Simulation summary

With r2SCAN, we obtain for cleavage fracture on a (111) plane decorated with Mo_Rh substitutional defects in cubic Rh (Fm-3m) (4.0 Mo per nm² or 1 per 4 primitive cells of the plane, neutral cell, cut between atomic planes 2.19 Å apart) (remark: this method missed its lab check; r2SCAN probably overstates the clean faces' magnetism) a change in relaxed work of separation per Mo atom (bulk-to-surface segregation energy, negative if embrittling) of 0.44 eV and a relative change in relaxed cleavage energy compared with the pristine crystal of 6.2 %.
With r²SCAN+rVV10 on r²SCAN geometries, we obtain for cleavage fracture on a (111) plane decorated with Mo_Ir substitutional defects in cubic Ir (Fm-3m) (3.91 Mo per nm² or 1 per 4 primitive cells of the plane, neutral cell, cut between atomic planes 2.22 Å apart) (remark: the same calculation in r2SCAN missed its lab check) a change in relaxed work of separation per Mo atom (bulk-to-surface segregation energy, negative if embrittling) of 0.32 eV and a relative change in relaxed cleavage energy compared with the pristine crystal of 3.4 %.